Calculated properties

V4SrO10 (space group P-1, No. 2), neutral vanadium vacancy, V-rich chemical potentials, position 2i, (x, y, z) = (0.46, 0.38, 0.34) by r2SCAN+U => ΔE_f 6.62 eV